At the ωB97M-V//PBE0-D3(BJ) level, gaseous PtF4 (remark: spin-orbit coupling is treated only roughly) shows an E_BS(M_S = 0) − E(S = 1) of 26.3 kJ/mol. According to PBE0-D3(BJ), gaseous TiMe2 has an E_BS(M_S = 0) − E(S = 1) of 34.3 kJ/mol. According to r²SCAN-D4//PBE0-D3(BJ), gaseous ZrI2 (remark: a ground state's spin is unsure) has an E_BS(M_S = 0) − E(S = 1) of 17.5 kJ/mol. According to ωB97M(2)//PBE0-D3(BJ), gaseous Ru(mmp)2 (mmp: 1-methoxy-2-methyl-2-propoxo) has an E_BS(M_S = 0) − E(S = 1) of 6.2 kJ/mol. At the r²SCAN-D4//PBE0-D3(BJ) level, gaseous NiCl2(NMe3) shows an E_BS(M_S = 0) − E(S = 1) of 43.5 kJ/mol. According to r²SCAN-D4//PBE0-D3(BJ), gaseous [VI4]2 (remark: a ground state's spin is unsure) has an E_BS(M_S = 0) − E(S = 1) of 2.4 kJ/mol. According to r²SCAN-D4//PBE0-D3(BJ), gaseous MoOBr2 has an energy of the broken-symmetry singlet relative to the triplet of 16.8 kJ/mol. According to ωB97M(2)//PBE0-D3(BJ), gaseous NiCl2(NH3) has an E_BS(M_S = 0) − E(S = 1) of 27.5 kJ/mol. According to ωB97M(2)//PBE0-D3(BJ), gaseous NbI3 has an E_BS(M_S = 0) − E(S = 1) of 25.6 kJ/mol. At the ωB97M-V//PBE0-D3(BJ) level, gaseous Ni(EtCp)2 shows an E_BS(M_S = 0) − E(S = 1) of 42.2 kJ/mol. According to ωB97M(2)//PBE0-D3(BJ), gaseous PdF2 (remark: spin-orbit coupling is treated only roughly; a ground state's spin is unsure) has an E_BS(M_S = 0) − E(S = 1) of 7.1 kJ/mol. According to r²SCAN-D4//PBE0-D3(BJ), gaseous Fe(PF3)4 has an E_BS(M_S = 0) − E(S = 1) of 38.0 kJ/mol. According to r²SCAN-D4//PBE0-D3(BJ), gaseous IrF3 has an E_BS(M_S = 0) − E(S = 1) of 33.3 kJ/mol. At the r²SCAN-D4//PBE0-D3(BJ) level, gaseous TiH2 shows an E_BS(M_S = 0) − E(S = 1) of 41.9 kJ/mol. According to PBE0-D3(BJ), gaseous Ni(C5Me5)2 has an E_BS(M_S = 0) − E(S = 1) of 37.1 kJ/mol. According to ωB97M(2)//PBE0-D3(BJ), gaseous Ru(dmamp)2 (dmamp: 1-dimethylamino-2-methyl-2-propoxo) has an E_BS(M_S = 0) − E(S = 1) of 0.1 kJ/mol. At the ωB97M(2)//PBE0-D3(BJ) level, gaseous IrHBr2 shows an E_BS(M_S = 0) − E(S = 1) of 18.4 kJ/mol. According to PBE0-D3(BJ), gaseous Bi(NMe2) (remark: a ground state's spin is unsure) has an E_BS(M_S = 0) − E(S = 1) of 15.1 kJ/mol. According to ωB97M-V//PBE0-D3(BJ), gaseous [V(vinyl)4]2 (remark: a ground state's spin is unsure; a species has a lower, rearranged form) has an E_BS(M_S = 0) − E(S = 1) of 0.6 kJ/mol. According to r²SCAN-D4//PBE0-D3(BJ), gaseous OsO2 has an E_BS(M_S = 0) − E(S = 1) of 20.5 kJ/mol. According to ωB97M(2)//PBE0-D3(BJ), gaseous PtBr2 (remark: spin-orbit coupling is treated only roughly) has an E_BS(M_S = 0) − E(S = 1) of 23.6 kJ/mol. At the ωB97M(2)//PBE0-D3(BJ) level, gaseous NiCp2 shows an E_BS(M_S = 0) − E(S = 1) of 24.5 kJ/mol. At the r²SCAN-D4//PBE0-D3(BJ) level, gaseous [W(OH)5]2 (remark: a ground state's spin is unsure) shows an E_BS(M_S = 0) − E(S = 1) of -0.4 kJ/mol. At the ωB97M(2)//PBE0-D3(BJ) level, gaseous NbCl3 shows an E_BS(M_S = 0) − E(S = 1) of 19.9 kJ/mol.